Calculated properties

According to ωB97M(2)//PBE0-D3(BJ), the gas-phase reaction BH3(NMe3) → BH3 + NMe3 (remark: this method missed its lab check) has a reaction enthalpy for bond cleavage at 298 K of 158.7 kJ mol⁻¹.
At the r²SCAN-D4//PBE0-D3(BJ) level, the gas-phase reaction Ni(CO)3(PF3) → Ni(CO)2(PF3) + CO (remark: this method missed its lab check) shows a reaction enthalpy for bond cleavage at 298 K of 153.3 kJ mol⁻¹.
According to r²SCAN-D4//PBE0-D3(BJ), the gas-phase reaction InBr3(NHMe2) → InBr3 + HNMe2 (remark: this method missed its lab check) has a reaction enthalpy for bond cleavage at 298 K of 134.3 kJ mol⁻¹.
At the ωB97M-V//PBE0-D3(BJ) level, the gas-phase reaction FeCpI(CO)2 → FeCpI(CO) + CO (remark: this method missed its lab check; unsure, as CCSD(T) disagrees; a ground state's spin is unsure) shows a reaction enthalpy for bond cleavage at 298 K of 93.8 kJ mol⁻¹, a Gibbs free energy of reaction at 298 K and 1 bar of 40 kJ mol⁻¹, a Gibbs free energy of reaction at 500 K and 1 bar of 4 kJ mol⁻¹ and a Gibbs free energy of reaction at 700 K and 1 bar of -32 kJ mol⁻¹.
According to ωB97M-V//PBE0-D3(BJ), the gas-phase reaction YCl3(PMe3) → YCl3 + PMe3 (remark: not checked against measurements) has a reaction enthalpy for bond cleavage at 298 K of 136.9 kJ mol⁻¹, a Gibbs free energy of reaction at 298 K and 1 bar of 92 kJ mol⁻¹, a Gibbs free energy of reaction at 500 K and 1 bar of 58 kJ mol⁻¹ and a Gibbs free energy of reaction at 700 K and 1 bar of 25 kJ mol⁻¹.
According to ωB97M-V//PBE0-D3(BJ), the gas-phase reaction ReCp(C2H4)(CO)2 → ReCp(C2H4)(CO) + CO (remark: not checked against measurements) has a reaction enthalpy for bond cleavage at 298 K of 233.7 kJ mol⁻¹, a Gibbs free energy of reaction at 298 K and 1 bar of 186 kJ mol⁻¹, a Gibbs free energy of reaction at 500 K and 1 bar of 153 kJ mol⁻¹ and a Gibbs free energy of reaction at 700 K and 1 bar of 121 kJ mol⁻¹.
At the r²SCAN-D4//PBE0-D3(BJ) level, the gas-phase reaction Al(CH2SiMe3)Cl2 → AlCl2 + CH2SiMe3 (remark: not checked against measurements) shows a reaction enthalpy for bond cleavage at 298 K of 332.0 kJ mol⁻¹.
At the ωB97M-V//PBE0-D3(BJ) in PySCF level, the gas-phase reaction Y(OEt)3 → Y(OEt)2 + OEt (remark: not checked against measurements) shows a reaction enthalpy for bond cleavage at 298 K of 455.2 kJ mol⁻¹.
At the ωB97M(2)//PBE0-D3(BJ) level, the gas-phase reaction SbMe2(NMe2) → SbMe2 + NMe2 (remark: not checked against measurements) shows a reaction enthalpy for bond cleavage at 298 K of 229.8 kJ mol⁻¹.
At the CCSD(T)//PBE0-D3(BJ) level, the gas-phase reaction Sc(SiH3)3 → Sc(SiH3)2 + SiH3 (remark: not checked against measurements; the program warned about an electronic state) shows a reaction enthalpy for bond cleavage at 298 K of 230.7 kJ mol⁻¹.
According to ωB97M(2)//PBE0-D3(BJ), the gas-phase reaction ScCl3(NHMe2) → ScCl3 + HNMe2 (remark: not checked against measurements) has a reaction enthalpy for bond cleavage at 298 K of 179.8 kJ mol⁻¹.
According to CCSD(T)//PBE0-D3(BJ), the gas-phase reaction TiCl3(dmae) → TiCl3 + dmae (dmae: 2-dimethylaminoethoxo) (remark: not checked against measurements) has a reaction enthalpy for bond cleavage at 298 K of 459.7 kJ mol⁻¹.
At the CCSD(T)//PBE0-D3(BJ) level, the gas-phase reaction BH2(OH) → BH2 + OH (remark: not checked against measurements) shows a reaction enthalpy for bond cleavage at 298 K of 630.1 kJ mol⁻¹.
According to ωB97M(2)//PBE0-D3(BJ), the gas-phase reaction HfCl2(NMe2)2 → HfCl2(NMe2) + NMe2 (remark: not checked against measurements) has a reaction enthalpy for bond cleavage at 298 K of 404.7 kJ mol⁻¹.
According to PBE0-D3(BJ), the gas-phase reaction CrCl → Cr + Cl has a reaction enthalpy for bond cleavage at 298 K of 368.3 kJ mol⁻¹ and a reaction entropy at 298 K and 1 bar of 88 J/(mol K).
According to r²SCAN-D4//PBE0-D3(BJ), the gas-phase reaction ZnH(OiPr) → ZnH + OiPr (remark: not checked against measurements) has a reaction enthalpy for bond cleavage at 298 K of 355.2 kJ mol⁻¹.